{"compound": "Bi₂RuFeO₆", "space_group": "R3, No. 146", "system": "+2.4% uniaxial strain parallel to [0001]", "method": "MACE-MPA-0 (machine-learned potential)", "strain energy per atom [meV/atom]": 1.927, "uniaxial stress (+ tensile, − compressive) [GPa]": 1.976}
{"compound": "cubic zinc sulfide", "system": "+3.6% [001]/[110] shear strain", "method": "r²SCAN", "strain energy per atom [meV/atom]": 3.964, "σ_shear [GPa]": 1.802}
{"compound": "Hf₂NbVN₄", "space_group": "C2/m, No. 12", "system": "-0.8% uniaxial strain parallel to [010]", "method": "SevenNet-l3i5 (machine-learned potential)", "strain energy per atom [meV/atom]": 0.529, "uniaxial stress (+ tensile, − compressive) [GPa]": -1.941}
{"compound": "TaMoPt4Si6", "space_group": "Pm", "system": "+1.6% uniaxial strain along [001], other dimensions held", "method": "MACE-MPA-0 (machine-learned potential)", "strain energy per atom [meV/atom]": 3.761, "uniaxial stress (+ tensile, − compressive) [GPa]": 4.918}
{"compound": "trigonal potassium hexafluorogermanate", "system": "+1.5% uniaxial strain parallel to [0001]", "method": "PBEsol", "strain energy per atom [meV/atom]": 0.074, "uniaxial stress (+ tensile, − compressive) [GPa]": 0.587}
{"compound": "La₂Au₄GaSb", "space_group": "R3̄m, No. 166", "system": "(101̄0)-plane biaxial strain: +1.2%", "method": "PBEsol", "strain energy per atom [meV/atom]": 0.897, "mean in-plane normal stress in the tension-positive convention [GPa]": 0.588}
{"compound": "SrCd₂As₂", "space_group": "P3̄m1, No. 164", "system": "(0001)-plane biaxial strain: +2.4%", "method": "PET-MAD-S 1.6 (machine-learned potential)", "strain energy per atom [meV/atom]": 9.316, "mean in-plane normal stress in the tension-positive convention [GPa]": 2.317}
{"compound": "GaBP2", "space_group": "P3m1", "system": "-1% uniaxial strain along [0001]", "method": "revPBE", "strain energy per atom [meV/atom]": 1.449, "uniaxial stress (+ tensile, − compressive) [GPa]": -2.766}
{"compound": "NaBaBi", "space_group": "P6̄2m, No. 189", "system": "(0001)-plane biaxial strain: +2.25%", "method": "PBEsol", "strain energy per atom [meV/atom]": 4.790, "mean in-plane normal stress in the tension-positive convention [GPa]": 0.981}
{"compound": "ZrHfMo4N6", "space_group": "P-3m1", "system": "-1% uniaxial strain along [0001]", "method": "PET-MAD-S 1.6 (machine-learned potential)", "strain energy per atom [meV/atom]": 1.527, "uniaxial stress (+ tensile, − compressive) [GPa]": -4.403}
{"compound": "GeSi₃", "space_group": "R3m, No. 160", "system": "+2% biaxial strain in (0001), no Poisson relaxation", "method": "PBEsol", "remark": "doubtful", "strain energy per atom [meV/atom]": 10.98}
{"compound": "MgCdZnO₃", "space_group": "P3̄m1, No. 164", "system": "(112̄0)-plane biaxial strain: -2%", "method": "PBEsol", "strain energy per atom [meV/atom]": 7.985, "mean in-plane normal stress in the tension-positive convention [GPa]": -5.769}
{"compound": "Ga₂Al₃NP₄", "space_group": "Cm, No. 8", "system": "(100)-plane biaxial strain: -1.5%", "method": "PET-OMAD-S (machine-learned potential)", "strain energy per atom [meV/atom]": 4.721, "mean in-plane normal stress in the tension-positive convention [GPa]": -2.801}
{"compound": "Al₅P₃As₂", "space_group": "I4̄m2, No. 119", "system": "(110)-plane biaxial strain: -1.5%", "method": "PBEsol", "strain energy per atom [meV/atom]": 3.664, "mean in-plane normal stress in the tension-positive convention [GPa]": -1.860}
{"compound": "Cd₂Zn₆S₅Se₃", "space_group": "P3m1, No. 156", "system": "(112̄0)-plane biaxial strain: +0.5%", "method": "Stillinger-Weber (force field)", "strain energy per atom [meV/atom]": 0.460, "mean in-plane normal stress in the tension-positive convention [GPa]": 0.662}
{"compound": "Li₃AgCl₃Br", "space_group": "I4mm, No. 107", "system": "+2% uniaxial strain parallel to [110]", "method": "PBE", "strain energy per atom [meV/atom]": 0.828, "uniaxial stress (+ tensile, − compressive) [GPa]": 0.615}
{"compound": "21R-SiC", "space_group": "R3m", "system": "+3% uniaxial strain along [1-100]", "method": "SevenNet-l3i5 (machine-learned potential)", "strain energy per atom [meV/atom]": 9.529, "uniaxial stress (+ tensile, − compressive) [GPa]": 9.814}
{"compound": "Ga₃P₂N", "space_group": "Cc, No. 9", "system": "uniaxial strain ∥ [100]: +3%, transverse dimensions constant", "method": "PET-MAD-S 1.6 (machine-learned potential)", "strain energy per atom [meV/atom]": 9.413, "uniaxial stress (+ tensile, − compressive) [GPa]": 5.784}
{"compound": "Be₁₂V", "space_group": "I4/mmm, No. 139", "system": "(001)-plane biaxial strain: -0.5%", "method": "PET-OMat-S (machine-learned potential)", "strain energy per atom [meV/atom]": 0.423, "mean in-plane normal stress in the tension-positive convention [GPa]": -1.637}
{"compound": "h-BN", "space_group": "P63/mmc", "system": "+2.25% shear strain between [1-100] and [11-20]", "method": "GFN1-xTB (tight binding)", "strain energy per atom [meV/atom]": 4.374, "σ_shear [GPa]": 6.790}
{"compound": "SnPtSe₄", "system": "isolated sheet, both in-plane lattice constants changed by -1%", "method": "PET-MAD-S 1.6 (machine-learned potential)", "strain energy per atom [meV/atom]": 2.289, "mean in-plane stress (σ_xx + σ_yy)/2 (negative in compression) [N/m]": -0.894}
{"compound": "BiSb₃SeTe₅", "space_group": "Cm, No. 8", "system": "(100)-plane biaxial strain: -4.5%", "method": "PBE+D3", "strain energy per atom [meV/atom]": 32.08, "mean in-plane normal stress in the tension-positive convention [GPa]": -3.629}
{"compound": "Sb₄SeTe₅", "space_group": "P1, No. 1", "system": "+1% biaxial strain in (010), no Poisson relaxation", "method": "LDA", "strain energy per atom [meV/atom]": 1.714, "mean in-plane normal stress in the tension-positive convention [GPa]": 0.872}
{"compound": "sodium bismuth sulfide", "space_group": "I4₁/amd, No. 141", "system": "uniaxial strain ∥ [100]: +2.4%, transverse dimensions constant", "method": "MACE-MPA-0 (machine-learned potential)", "strain energy per atom [meV/atom]": 4.588, "uniaxial stress (+ tensile, − compressive) [GPa]": 2.434}
{"compound": "zinc metasilicate", "space_group": "Imm2, No. 44", "system": "(010)-plane biaxial strain: +1%", "method": "rigid-ion Morse (force field)", "strain energy per atom [meV/atom]": 2.213, "mean in-plane normal stress in the tension-positive convention [GPa]": 3.840}
{"compound": "rubidium hexafluoroplatinate(IV)", "space_group": "P3̄m1, No. 164", "system": "+1.5% [112̄0]/[11̄00] shear strain", "method": "PBE", "strain energy per atom [meV/atom]": 0.157, "σ_shear [GPa]": 0.191}
{"compound": "K8LiAlP4", "space_group": "C2/m", "system": "+1.5% biaxial strain in the (010) plane", "method": "SevenNet-l3i5 (machine-learned potential)", "strain energy per atom [meV/atom]": 1.294, "mean in-plane normal stress in the tension-positive convention [GPa]": 0.364}
{"compound": "Al₃AsSb₂", "space_group": "P3m1, No. 156", "system": "(112̄0)-plane biaxial strain: -3%", "method": "r²SCAN", "remark": "doubtful: it includes the strain energy of another functional's geometry", "strain energy per atom [meV/atom]": 8.861}
{"compound": "GeSiO₄", "space_group": "P2₁/c, No. 14", "system": "+1% uniaxial strain parallel to [100]", "method": "PET-OMAD-S (machine-learned potential)", "strain energy per atom [meV/atom]": 0.849, "uniaxial stress (+ tensile, − compressive) [GPa]": 3.184}
{"compound": "Co2NiIn", "space_group": "I4/mmm", "system": "+1.2% biaxial strain in the (001) plane", "method": "PET-OMat-S (machine-learned potential)", "strain energy per atom [meV/atom]": 1.801, "mean in-plane normal stress in the tension-positive convention [GPa]": 1.754}
{"compound": "MgZnSe₂", "space_group": "P3m1, No. 156", "system": "(0001)-plane biaxial strain: +0.8%", "method": "PBEsol", "strain energy per atom [meV/atom]": 0.687, "mean in-plane normal stress in the tension-positive convention [GPa]": 0.749}
{"compound": "CrBiMoSb3", "space_group": "Pm", "system": "+2.4% uniaxial strain along [100]", "method": "PW91", "remark": "doubtful", "strain energy per atom [meV/atom]": 4.042, "uniaxial stress (+ tensile, − compressive) [GPa]": 2.143}